First-principles data

## amorphous SiO2 with 4.1 OH per nm², surface Si atom (bonded to 3 O, and to C of the adsorbate; 0.9 Å below the adsorbate-free surface's top heavy atom) beside reacted AlMe3 (split into C2H6Al (on O) and CH3 (on Si)), coverage 0.69 per nm²
PBEsol ΔSCF on r2SCAN+rVV10 geometries results
remark: its lab check passed, but had no case like this; one small patch, and a learned potential made the glass; the surface is metastable, as it has a lower form; other products may be lower
Si 2p3/2 core-electron binding energy (CEBE) from the adsorbate-free substrate's vacuum level on a scale anchored to one measured line: 108.67 eV
Si 2p3/2 chemical shift referenced to the substrate's own Si 2p3/2 line: 0.09 eV

## dissociation step *CHCC → *CH + *C2 on the (110) facet of CoSi2 terminated by both Co and Si
harmonic transition-state theory on optB88-vdW//rev-vdW-DF2 results
remark: the same calculation in rev-vdW-DF2 missed its lab check on barriers
decadic logarithm of the forward rate coefficient in s⁻¹ at 200 °C: -3.5
decadic logarithm of the forward rate coefficient in s⁻¹ at 300 °C: -0.6
decadic logarithm of the forward rate coefficient in s⁻¹ at 400 °C: 1.4
300 °C reverse rate constant per site at unit coverages, log10(k/s⁻¹): 3.3

## P6_3mc GaN with a substitutional Te_N concentration of 9.2×10²⁰ cm⁻³ (2.08% of N sites), periodic array of neutral dopants, at the undoped r2SCAN lattice, no spin-orbit coupling
LAK on r2SCAN geometries results
remark: the same calculation in HSE06 missed its lab check
shift of the absorption onset to higher energy on filling the rigid bands of the undoped host with as many electrons: 1.290 eV
optical effective mass of the undoped host in the rigid-band approximation at the same electron concentration: 0.420 m₀
unscreened plasma energy of the undoped host in the rigid-band approximation at the same electron concentration: 1.73 eV

## Ga2O3 in the amorphous phase, 15 O atoms (those within 4 Å of the defect) at an O vacancy holding one H (charge +1; as H on metal; the missing O was bonded to 3 Ga; nearest metals Ga at 1.8 Å, Ga at 2.0 Å, Ga at 2.3 Å, Ga at 3.1 Å and Ga at 3.2 Å)
r2SCAN meta-GGA results
remark: not checked against measurements; a learned potential made the glass; without the cell's charged background, about 0.2 eV higher per unit of positive charge
average initial-state O 1s core-level binding energy shift relative to the same atoms in the defect-free structure: -0.06 eV

## the gas-phase ion-pair formation e⁻ + WSCl → WCl⁺ + S⁻ + e⁻
B2GP-PLYP-D3(BJ)//ωB97X-D3(BJ) results
remark: not checked against measurements
thermodynamic threshold energy at 0 K: 11.56 eV

## monoclinic P21/c HfO2 with 3.12% cation-site Sr doping and 1.56% of O sites vacant for charge compensation, clamped to the polar phase's (111) plane at +3% biaxial strain, in its own lowest orientation, one quasi-random Hf31SrO63 cell
r2SCAN+rVV10 results
remark: not checked against measurements
average low-frequency dielectric constant at constant strain: 18.5
clamped out-of-plane static dielectric constant, long axis tilted ~55° and 2-fold axis ~55° from the film normal, the normal lying within the obtuse angle: 19.1
one third of the trace of the optical dielectric tensor: 4.64
smallest principal component of the clamped static dielectric tensor: 15.3
intermediate principal value of the clamped static dielectric tensor: 19.4
largest principal static dielectric constant at fixed strain: 20.7

## amorphous In-Ga-Zn-O (In:Ga:Zn = 4:2:3), O atom (bonded to 1 In, 1 Ga and 1 Zn at 1.85 to 2.14 Å), defect-free, quenched sample 3
HSE06 on r2SCAN geometries results
remark: such values missed their lab check; a learned potential made the glass
¹⁷O C_Q: 4.77 MHz

## copper dialuminide (CuAl2) (I4/mcm), isolated [100] wire in vacuum, 1.35 nm in diameter,, 60 atoms per repeat, as Al40Cu20, 300 K, current along the wire
r2SCAN meta-GGA results
remark: not checked against measurements; partly reconstructed from the ideal cut; the k-mesh may miscount a channel
conductance in the ballistic limit: 7.86 G₀
G_ballistic/A: 0.424 ×10¹⁵ S/m²
bulk-normalized ballistic conductance per area: 0.457
σ/σ_bulk in the constant relaxation time approximation with τ = τ_bulk: 0.229